According to HSE03+SOC, a zinc dopant on a calcium site (Zn_Ca) in Ca₃AlO in Pm3̄m, #221 (1 in 24) has a density of states N(E) averaged over approximately E_F ± 0.4 eV of 0.425 states/eV per atom. At the rev-vdW-DF2 level, Sc₄CSe₃ in Cmmm, #65 shows a density of states N(E) averaged over approximately E_F ± 0.4 eV of 0.373 states/eV per atom. At the r²SCAN level, a lithium dopant on a copper site (Li_Cu) (next to 4 Al and 4 Cu) in beta1-Cu₃Al in Fm3̄m, #225 (8.33% Li) (remark: doubtful) shows a density of states N(E) averaged over approximately E_F ± 0.4 eV of 0.285 states/eV per atom. According to GGA-PBEsol, RhPt₄ in I4/m, #87 has a density of states N(E) averaged over approximately E_F ± 0.4 eV of 1.572 states/eV per atom.